DFT results

formula  symmetry  theory  remark  energy of mixing from AlSiO3 and AlSiS3 in the P-31m structure [meV/atom]
Al2Si2S3O3  P1  r²SCAN+D4  doubtful: the cell and its end members may not have kept one structure  115.6